Calculated properties

formula & symmetry & method & remark & result \\
\hline
Sc$_2$Sb & P4/nmm & PBEsol & - & (ρλ)_c 86.66 10⁻¹⁶ Ω m² \\
TaMoPt2 & Cmmm & PBEsol & - & density of electronic states g(E) within roughly 0.2 eV on either side of the Fermi level 0.726 states/eV per atom; mean Fermi velocity ⟨v$_F$⟩ 3.879 10⁵ m/s; Hill shear modulus 144.7 GPa; aggregate Young's modulus Y (VRH) 371.5 GPa; unscreened plasma energy averaged over polarisation directions 5.259 eV; bulk resistivity × MFP, directional mean 9.780 10⁻¹⁶ Ω m² \\
Ti$_2$NP & P6$_3$/mmc & PET-OMat-S (machine-learned potential) & without LO-TO splitting & top zone-centre optical mode 510 cm^-1 \\
LuB & P2$_1$/m & PET-OMAD-S (machine-learned potential) & - & cell volume per atom 16 Å^3/atom \\